Crystal	Case	Functional	Result
an isolated pair of neutral Rb and Tc atoms	lowest electronic state found	scalar-relativistic r2SCAN	splitting between the two lowest-energy electron configurations found (R = 2.6 Å) 0.32 eV; splitting between the two lowest-energy electron configurations found (R = 2.8 Å) 0.21 eV
isolated system of one neutral barium atom and one neutral lutetium atom	lowest-energy electronic state found	scalar-relativistic r2SCAN	splitting between the two lowest-energy electron configurations found (R = 2.2 Å) 0.07 eV; splitting between the two lowest-energy electron configurations found (R = 2.4 Å) 0.24 eV; splitting between the two lowest-energy electron configurations found (R = 2.6 Å) 0.30 eV; splitting between the two lowest-energy electron configurations found (R = 2.8 Å) 0.37 eV
isolated system of one neutral manganese atom and one neutral iridium atom	lowest-energy electronic state found	scalar-relativistic r2SCAN	splitting between the two lowest-energy electron configurations found (R = 0.3 Å) 0.01 eV; splitting between the two lowest-energy electron configurations found (R = 0.35 Å) 0.38 eV; splitting between the two lowest-energy electron configurations found (R = 0.4 Å) 0.91 eV; splitting between the two lowest-energy electron configurations found (R = 0.45 Å) 0.23 eV; splitting between the two lowest-energy electron configurations found (R = 0.5 Å) 0.21 eV; splitting between the two lowest-energy electron configurations found (R = 0.6 Å) 0.46 eV
isolated system of one neutral krypton atom and one neutral zirconium atom	lowest-energy electronic state found	scalar-relativistic r2SCAN	splitting between the two lowest-energy electron configurations found (R = 1 Å) 0.18 eV; splitting between the two lowest-energy electron configurations found (R = 1.1 Å) 0.36 eV; splitting between the two lowest-energy electron configurations found (R = 1.2 Å) 0.17 eV; splitting between the two lowest-energy electron configurations found (R = 1.3 Å) 0.70 eV; splitting between the two lowest-energy electron configurations found (R = 1.4 Å) 0.67 eV; splitting between the two lowest-energy electron configurations found (R = 1.5 Å) 0.41 eV
isolated system of one neutral magnesium atom and one neutral calcium atom	lowest-energy electronic state found	scalar-relativistic r2SCAN	splitting between the two lowest-energy electron configurations found (R = 1.4 Å) 0.85 eV; splitting between the two lowest-energy electron configurations found (R = 1.5 Å) 0.88 eV; splitting between the two lowest-energy electron configurations found (R = 1.6 Å) 0.83 eV; splitting between the two lowest-energy electron configurations found (R = 1.8 Å) 0.61 eV; splitting between the two lowest-energy electron configurations found (R = 2 Å) 0.29 eV; splitting between the two lowest-energy electron configurations found (R = 2.2 Å) 0.05 eV
isolated system of one neutral nitrogen atom and one neutral zirconium atom	lowest-energy electronic state found	scalar-relativistic r2SCAN	splitting between the two lowest-energy electron configurations found (R = 0.8 Å) 0.33 eV; splitting between the two lowest-energy electron configurations found (R = 0.9 Å) 0.49 eV; splitting between the two lowest-energy electron configurations found (R = 1 Å) 0.02 eV; splitting between the two lowest-energy electron configurations found (R = 1.1 Å) 0.37 eV; splitting between the two lowest-energy electron configurations found (R = 1.2 Å) 0.61 eV; splitting between the two lowest-energy electron configurations found (R = 1.3 Å) 0.76 eV
an isolated pair of neutral Zn and Sb atoms	lowest electronic state found	scalar-relativistic r2SCAN	splitting between the two lowest-energy electron configurations found (R = 0.35 Å) 0.92 eV; splitting between the two lowest-energy electron configurations found (R = 0.5 Å) 0.40 eV; splitting between the two lowest-energy electron configurations found (R = 1.1 Å) 0.35 eV; splitting between the two lowest-energy electron configurations found (R = 1.2 Å) 0.23 eV; splitting between the two lowest-energy electron configurations found (R = 1.3 Å) 0.72 eV; splitting between the two lowest-energy electron configurations found (R = 2 Å) 0.66 eV
isolated system of one neutral silicon atom and one neutral sulfur atom	lowest-energy electronic state found	scalar-relativistic r2SCAN	splitting between the two lowest-energy electron configurations found (R = 0.3 Å) 0.53 eV; splitting between the two lowest-energy electron configurations found (R = 0.35 Å) 0.37 eV; splitting between the two lowest-energy electron configurations found (R = 0.45 Å) 0.28 eV; splitting between the two lowest-energy electron configurations found (R = 0.5 Å) 0.25 eV; splitting between the two lowest-energy electron configurations found (R = 0.6 Å) 0.24 eV
isolated system of one neutral cobalt atom and one neutral lutetium atom	lowest-energy electronic state found	scalar-relativistic r2SCAN	splitting between the two lowest-energy electron configurations found (R = 1.4 Å) 0.83 eV; splitting between the two lowest-energy electron configurations found (R = 1.5 Å) 0.94 eV; splitting between the two lowest-energy electron configurations found (R = 1.8 Å) 0.91 eV; splitting between the two lowest-energy electron configurations found (R = 2 Å) 0.13 eV
isolated system of one neutral cobalt atom and one neutral zirconium atom	lowest-energy electronic state found	scalar-relativistic r2SCAN	splitting between the two lowest-energy electron configurations found (R = 1.6 Å) 0.11 eV; splitting between the two lowest-energy electron configurations found (R = 1.8 Å) 0.10 eV
an isolated pair of neutral Ar and Ta atoms	lowest electronic state found	scalar-relativistic r2SCAN	splitting between the two lowest-energy electron configurations found (R = 0.45 Å) 0.28 eV; splitting between the two lowest-energy electron configurations found (R = 0.5 Å) 0.10 eV; splitting between the two lowest-energy electron configurations found (R = 0.6 Å) 0.51 eV; splitting between the two lowest-energy electron configurations found (R = 0.7 Å) 0.75 eV; splitting between the two lowest-energy electron configurations found (R = 0.8 Å) 0.17 eV; splitting between the two lowest-energy electron configurations found (R = 0.9 Å) 0.64 eV
isolated system of one neutral lithium atom and one neutral copper atom	lowest-energy electronic state found	scalar-relativistic r2SCAN	splitting between the two lowest-energy electron configurations found (R = 0.3 Å) 0.16 eV; splitting between the two lowest-energy electron configurations found (R = 0.35 Å) 0.13 eV; splitting between the two lowest-energy electron configurations found (R = 0.4 Å) 0.11 eV; splitting between the two lowest-energy electron configurations found (R = 0.45 Å) 0.08 eV; splitting between the two lowest-energy electron configurations found (R = 0.5 Å) 0.04 eV; splitting between the two lowest-energy electron configurations found (R = 0.6 Å) 0.08 eV
isolated system of one neutral titanium atom and one neutral osmium atom	lowest-energy electronic state found	scalar-relativistic r2SCAN	splitting between the two lowest-energy electron configurations found (R = 0.3 Å) 0.13 eV; splitting between the two lowest-energy electron configurations found (R = 0.35 Å) 0.06 eV; splitting between the two lowest-energy electron configurations found (R = 0.4 Å) 0.83 eV; splitting between the two lowest-energy electron configurations found (R = 0.45 Å) 0.58 eV; splitting between the two lowest-energy electron configurations found (R = 0.5 Å) 0.04 eV; splitting between the two lowest-energy electron configurations found (R = 0.6 Å) 0.72 eV
isolated system of one neutral helium atom and one neutral gold atom	lowest-energy electronic state found	scalar-relativistic r2SCAN	splitting between the two lowest-energy electron configurations found (R = 0.35 Å) 0.71 eV; splitting between the two lowest-energy electron configurations found (R = 0.4 Å) 0.84 eV; splitting between the two lowest-energy electron configurations found (R = 0.45 Å) 0.92 eV; splitting between the two lowest-energy electron configurations found (R = 0.5 Å) 0.98 eV
an isolated pair of neutral Zn and Cd atoms	lowest electronic state found	scalar-relativistic r2SCAN	splitting between the two lowest-energy electron configurations found (R = 0.45 Å) 0.29 eV; splitting between the two lowest-energy electron configurations found (R = 0.9 Å) 0.83 eV; splitting between the two lowest-energy electron configurations found (R = 1.1 Å) 0.15 eV; splitting between the two lowest-energy electron configurations found (R = 1.2 Å) 0.41 eV; splitting between the two lowest-energy electron configurations found (R = 1.3 Å) 0.45 eV; splitting between the two lowest-energy electron configurations found (R = 1.4 Å) 0.14 eV
isolated system of one neutral silver atom and one neutral tin atom	lowest-energy electronic state found	scalar-relativistic r2SCAN	splitting between the two lowest-energy electron configurations found (R = 2.2 Å) 0.65 eV; splitting between the two lowest-energy electron configurations found (R = 2.4 Å) 0.72 eV